Computed values

formula; space group; system; functional; remark; result
Ag1 Cu1 Sr1; I-4m2, #119; -; HSE06; -; density of states within about 0.2 eV of the Fermi level 0.355 states/eV per atom
Ag1 W3; Immm, #71; (010) slab, 6.6 Å thick film; r2SCAN; -; work function 5.03 eV
C3 Hf1 Si2; Imm2, #44; -; r2SCAN; -; volume 12.0 Å³ per atom
Cu1 Pt7; Fm-3m, #225; Ti atom occupying a Pt lattice site (next to 2 Cu and 10 Pt), 1 out of 28; r2SCAN; -; "lattice constant a 7.803 Å; mean distance from the doped site to its 12 nearest neighbours 2.722 Å; change in volume per atom -0.084 %"
La3Zn2; I4/mmm; -; PBEsol; -; density of states within about 0.4 eV of the Fermi level 1.011 states/eV per atom
Ga2AlB2P5; Cm; Sn substituting for Ga (site 2 of 2), 1 in 10; r2SCAN; -; substitution energy 2.24 eV
Ga2 Mn1 Rh3; P-3m1, #164; -; PBEsol; -; magnetic moment 0.73 μB per atom
ordered Ba0.5Ca0.5RhGe; P4mm, #99; neutral Rh vacancy, simulation box of 24 atoms; EV93; -; density of states within about 0.4 eV of the Fermi level 0.587 states/eV per atom
Al5 Co2; P6_3/mmc, #194; Sn atom occupying an Al lattice site (next to 6 Al and 6 Co), 1 out of 20; PET-OMat-S (machine-learned potential); -; substitution energy 1.87 eV
Sc3Cu2AgSe6; P-31m; -; r2SCAN; -; bulk modulus 76 GPa
Ag1 Al1 Mg2 S4; I-42m, #121; (100) slab, 11.3 Å thick film; HSE12s; -; computed smallest direct gap 2.682 eV
Ge1 La2 Pd2; P4/mbm, #127; (100) slab, 11.3 Å thick film; r2SCAN+D3(BJ)-ATM; -; work function 2.66 eV
Al1 O6 Sc1 Y2; P2_1/c, #14; (010) slab, 8.3 Å thick film; WC; doubtful: it includes the strain energy of another functional's geometry; surface energy 1.53 J/m²
Al4 Ta1 Ti1; I-4m2, #119; neutral interstitial N atom, simulation box of 24 atoms; r2SCAN+D3(BJ); -; density of states within about 0.4 eV of the Fermi level 0.469 states/eV per atom
Rb2 Se4 Sn2 Sr1; C2/m, #12; I atom occupying a Se lattice site (7-fold site), 1 out of 12; PBEsol; -; "net spin moment of the cell 1 μB; largest spin moment on one atom 0.214 μB"
ordered InSe0.75S0.25; R3m, #160; -; r2SCAN+D3(BJ); -; "lattice constant a 3.986 Å; lattice constant c 50.12 Å"
Y3PdAl5; P-62m; (10-10) surface, 12.1 Å film; r2SCAN; -; "mean distance to the nearest neighbour 2.775 Å; distance between the film's outermost nuclei 10.86 Å; shortest distance between two atoms 2.689 Å"
sulvanite Cu3NbTe4; P-43m; -; mBEEF; -; "computed widest gap near the Fermi level 1.095 eV; computed gap between filled and empty levels 1.095 eV"
Co4 Fe3; I4/mmm, #139; (101) slab, 8.3 Å thick film; r2SCAN; -; "density of states within about 0.2 eV of the Fermi level 0.594 states/eV per atom; spin polarisation near the Fermi level -53.42 %; largest spin moment on one atom 3.168 μB"
Au4Ga3Sn3; P3m1; -; LDA; doubtful; density of states within about 0.4 eV of the Fermi level 0.355 states/eV per atom
MgAuCu2; P4/mmm; neutral Mg vacancy, 32-atom cell; HISS; -; density of states within about 0.4 eV of the Fermi level 0.238 states/eV per atom
Ag1 Mg2 Sc3; P4/mmm, #123; neutral interstitial H atom, simulation box of 24 atoms; HSE12; -; density of states within about 0.4 eV of the Fermi level 0.546 states/eV per atom
ordered LiTaSe1.5S0.5; P3m1, #156; Cl atom occupying a Se lattice site (site 3 of 3), 1 out of 12; r2SCAN; -; "lattice constant a 3.440 Å; lattice constant c 13.55 Å; mean distance from the doped site to its 6 nearest neighbours 2.692 Å; change in volume per atom -0.340 %"
Pb3Sn2S5; C2/m; Se substituting for S (next to 6 Pb), 1 in 15; PBE0+SOC; doubtful: the cells may differ in a second way, such as a distortion that only some of them made, so their differences needn't come from the stated change; "computed widest gap near the Fermi level 0.632 eV; computed gap between filled and empty levels 0.632 eV"
Ti2Ru3RhAl2; Pmm2; neutral Ti-on-Ru antisite (next to 2 Al and 6 Ti), 32-atom cell, from the pure elements; r2SCAN+rVV10; -; formation energy 1.80 eV
Hf5 N6 Sc1; C2/m, #12; C atom occupying a N lattice site (site 1 of 2), 1 out of 18; PET-MAD-S 1.6 (machine-learned potential); -; substitution energy 1.39 eV
Cu1 Mg7 O8; P4/mmm, #123; neutral Mg vacancy (site 1 of 4), supercell size: 32 atoms, reference: pure elements; PET-OMat-S (machine-learned potential); -; formation energy 5.22 eV
La3 Sb2 Sn1; Immm, #71; (010) slab, 9.7 Å thick film; HSE12s; -; density of states within about 0.2 eV of the Fermi level 0.502 states/eV per atom
TlGeF2Br; P21/m; sheet, 2 layers; r2SCAN+rVV10; -; ionization energy 6.06 eV
Mo1 S3 Se7 Ta4; Cm, #8; P atom occupying a S lattice site (site 3 of 3), 1 out of 9; r2SCAN; -; density of states within about 0.4 eV of the Fermi level 0.516 states/eV per atom
ordered Hf0.5Zr0.5S0.25Se1.75; P3m1, #156; neutral Hf self-interstitial, simulation box of 48 atoms; HSE06+D3(BJ); -; computed gap between filled and empty levels 0.000 eV
LaVO4; P21/c; Hf substituting for V, 1 in 4; GAM; -; substitution energy 0.70 eV